DFT results

PBE+D3 gives spinel magnesium gallate (#227) a calculated band gap of 3.45 eV.